DFT results

[r²SCAN+rVV10] (001)-oriented polar orthorhombic Hf₀.₅Zr₀.₅O₂ (space group Pca2_1) between short-circuited (110)-oriented platinum electrodes, 8 cation layers thick, ordered alloy, fcc Pt strained to match the film, abrupt interfaces, single domain, polarization relative to cubic fluorite (remark: this method missed its lab check; the electrode is strained by up to 5.7%; an electrode reconstructed; includes any change in the interface's bonding): ΔΦB for electrons (P away from electrode − P toward electrode) = -0.82 eV, effective screening length λ_eff = -0.056 Å
[rev-vdW-DF2] surface reaction RuCl₂(CO)₃(ads) + B(ads) → RuCl(CO)₃(ads) + BCl(ads) on Ru(0001) bearing 23.9 preadsorbed B per nm², in-plane cell area 1.59 nm² (remark: the barrier may be too high, as the path starts above the reactants' lowest state; the surface itself rearranges; the layer rearranges into a higher form than its reference, and a lower one may exist; the search may have missed a lower arrangement of the layer): transition-state Ru–Cl bond length for the bond being broken = 2.69 Å, chlorine-boron distance in the activated complex (bond being formed) = 2.41 Å, magnitude of the imaginary frequency at the transition state in the rigid-slab approximation = 146 cm⁻¹, total net Bader charge of the adsorbed species in the TS geometry = -0.35 e, zero-point energy correction to the forward activation energy = -0.03 eV
[HSE06 ΔSCF on r²SCAN+rVV10 geometries] hydroxylated (1̄11) surface of monoclinic ZrO₂ (2.3 terminal OH/nm², 2.3 bridging OH/nm², 2.3 H₂O/nm²), C atom (in C9H24HfN3; bonded to 3 H and N; one of 3 alike) of the adsorbed product of the step O-H* + Hf(NEtMe)4 → O-Hf(NEtMe)3* + HNEtMe, areal coverage of 0.75 per square nanometer (remark: not checked against measurements; the product may have lower forms): C 1s binding-energy shift relative to gas-phase Hf(NEtMe)4 (C bonded to 3 H and N), averaged over 4 atoms of this kind = -0.72 eV
[PBEsol on r²SCAN+rVV10 geometries] self-supporting (100)-cut sheet of tetragonal anatase (I41/amd) TiO₂ made up of 8 layers of cations, 2×1 surface supercell (72 Å²), each surface carrying 3 additional O as peroxo species (remark: not checked against measurements; these methods wrongly put other TiO2 phases below rutile): total energy referenced to the bulk P42/mnm rutile phase and isolated O₂ molecules (T = 0 K) = 233.3 meV per cation, E_bulk(parent crystal) − E_bulk(rutile, P42/mnm) = -63.4 meV per cation
[r²SCAN] CdSe in F-43m, cleavage on the (100) plane, cut between atomic planes 1.53 Å apart, with Se outermost on one side and Cd on the other: unrelaxed E_sep (opening δ = 0.15 Å) = 0.037 J/m^2, unrelaxed E_sep (opening δ = 0.3 Å) = 0.141 J/m^2, unrelaxed E_sep (opening δ = 0.45 Å) = 0.297 J/m^2, unrelaxed E_sep (opening δ = 0.6 Å) = 0.493 J/m^2, unrelaxed E_sep (opening δ = 0.8 Å) = 0.795 J/m^2, unrelaxed E_sep (opening δ = 0.97 Å) = 1.066 J/m^2
[PBE0-D3(BJ)/SMD//B3LYP-D4] H₂O₂/HF oxidation of the Si-H bond in the SiGe cluster model SiH₂(GeH₃)-H, in water, 1 mol dm⁻³ preassociated etchant, 3 further water molecules treated explicitly, oxidation in more than one elementary step (remark: this method missed its lab check; the change with temperature is unreliable): lg(k/s⁻¹) per bond from Eyring theory at 80 °C and c(preassociated etchant) = 1 mol/L = -7.0
[r²SCAN] amorphous oxide with a metal composition of In:Ga:Zn = 1:2:1, Ga atom (bonded to 4 O at 1.82 to 1.88 Å) (the lower in coupling of 2 such), quenched sample no. 8, free of defects (remark: such values missed their lab check; a learned potential made the glass): ⁷¹Ga NMR quadrupolar coupling parameter C_Q = 13.1 MHz, asymmetry parameter of the nuclear quadrupole interaction = 0.36
[r²SCAN] beta-Si3N4 in P63/m, C on Si's site next to a vacancy of N, on the N site with 3 Si neighbours at a mean 1.73 Å, net spin 0 μB at charge +3 and 1 μB at charge +2 (remark: one charge is never the lowest (negative U); this method missed its lab check): triple donor level (2+/3+) above Ev = 0.47 eV, triple donor level (2+/3+) below Ec = 4.51 eV